DFT results

| Compound | Case | Method | Remark | Result |
|---|---|---|---|---|
| amorphous In-Zn-O with In:Zn = 1:1 | O atom (of those within 4 Å) whose 1s level changes most at an O vacancy (charge 0) | r²SCAN with half a core hole | such values missed their lab check; a learned potential made the glass; some sites may ionize in a larger cell; some sites aren't minima in HSE06; some sites include a lasting rearrangement of the glass | avg. O K-edge XAS ΔE_onset (10 sites bonded to 2 In + 2 Zn, ref. same atom without defect) -0.34 eV; avg. O K-edge XAS ΔE_onset (3 sites bonded to 3 In + 1 Zn, ref. same atom without defect) -0.38 eV; avg. O K-edge XAS ΔE_onset (7 sites bonded to 1 In + 3 Zn, ref. same atom without defect) -0.10 eV; site-averaged oxygen K-edge X-ray absorption centroid shift (25 sites, each referenced to the same atom without the defect) -0.14 eV; shift in the center of gravity of the O K-edge absorption spectrum relative to the same atom in the defect-free structure, lowest value among 25 sites -0.47 eV; ΔE_centroid (O K-edge XAS, same atom with defect minus without, max over 25 sites) 0.32 eV |
| amorphous InGaZnO4 (cooled at 3 K/ps) | O atom (of a hydroxyl; neighbours Ga at 1.88 Å (which has 4 O), In at 2.18 Å (6 O); H at 0.997 Å; 1.0 Å from the defect) at interstitial H (charge +1; as a hydroxyl; nearest metals Ga at 2.3 Å, In at 2.5 Å, In at 2.8 Å, In at 3.1 Å and Zn at 3.2 Å) | r²SCAN with a full core hole | such values missed their lab check; a learned potential made the glass | O K-edge XANES onset shift (same atom, with defect minus without) 1.60 eV; O K-edge NEXAFS centroid shift referenced to the same atom without the defect 1.21 eV |
| a-InGaZnO (In:Ga:Zn = 2:1:1) | O atom (neighbours Ga at 1.84 Å (which has 4 O), Ga at 1.90 Å (4 O), In at 2.14 Å (5 O); 2.1 Å from the defect) at an O vacancy (charge +2; the missing O was bonded to 1 In, 2 Ga and 1 Zn; nearest metals In at 1.9 Å, Ga at 2.2 Å, Zn at 2.2 Å, Ga at 2.3 Å and Zn at 2.9 Å) | r²SCAN with half a core hole | such values missed their lab check; a learned potential made the glass | O K-edge XANES onset shift (same atom, with defect minus without) -0.43 eV; O K-edge NEXAFS centroid shift referenced to the same atom without the defect -0.10 eV |